Simulation summary

With PBEsol+DMFT, we obtain for the (110) facet of TaCo2In (Fm-3m, no. 225) (6.4 Å film) a theoretical Eg of 0.00 eV.
With HSE06, we obtain for the (110) facet of SrMgLaIn (P4mm, no. 99) (5.6 Å film) a theoretical Eg of 0.00 eV.
With HSE06, we obtain for the (001) facet of MoAl4 (I4/m, no. 87) (10.5 Å film) a theoretical Eg of 0.00 eV.
Calculations on the (100) surface of Sr2AlO4 (I4/mmm) (9.4 Å film) with r2SCAN yield a theoretical Eg of 0.00 eV.
Calculations on ordered InGa0.5Al0.5S3 (C2/c, no. 15) with HSE06 yield a theoretical Eg of 2.31 eV.
Calculations on the (010) facet of Ga3Al2N2P3 (Cm, no. 8) (5.3 Å film) with HSE06 yield a theoretical Eg of 1.53 eV.
Calculations on the (001) facet of Ca3VN3 (Cmcm, no. 63) (5.0 Å film) with HSE06 yield a theoretical Eg of 1.57 eV.
Calculations on the (11-20) facet of VW3CN3 (P3m1, no. 156) (5.7 Å film) with HSE06 yield a theoretical Eg of 0.00 eV.
With HSE06, we obtain for Sn2BiSbSe4S (Cm, no. 8) a theoretical Eg of 0.00 eV.
With HSE06, we obtain for the (110) facet of Zr2ZnIn (Pmmm, no. 47) (5.0 Å film) a theoretical Eg of 0.00 eV.
With HSE06, we obtain for a (001) surface slab of LaAlGe2 (about 7 Å thick (on the ordered crystal's own axes), with Co for the outermost Al) a theoretical Eg of 0.00 eV.
With optB86b-vdW+U, we obtain for Nb2TiVO8 (Cmmm) a theoretical Eg of 0.00 eV.
With HSE06, we obtain for ordered Cd0.4Hg0.2Zn0.4Se (R3m, no. 160) a theoretical Eg of 1.06 eV.
Calculations on Ba2CN2BrCl (P1, no. 1) with evGW0@r2SCAN yield a theoretical Eg of 5.77 eV.
With HSE06, we obtain for Sc2NO (C2/c) a theoretical Eg of 0.00 eV.
With PBEsol, we obtain for V3Mo3Sb2 (R32, no. 155) a theoretical Eg of 0.00 eV.